Simulation summary

compound	symmetry	case	functional	remark	result
Ti2CaSrO6	I-42m	(100) surface plane, 10.8 Å thick film	DFT-PBE	doubtful: it includes the strain energy of another functional's geometry	surface energy 0.93 J/m2
WNi	P4/mmm	-	DFT (LDA)	-	DOS within ~0.2 eV of EF 0.920 states/eV per atom; Fermi-surface average of vF 4.232 10⁵ m/s
CoPtFeMn	P4mm	(110) surface plane, 6.1 Å thick film	DFT-r2SCAN	doubtful: it includes the strain energy of another functional's geometry	surface energy 2.06 J/m2
Ti4S2Se3Te3	P3m1	-	DFT (LDA)	-	DOS within ~0.4 eV of EF 0.749 states/eV per atom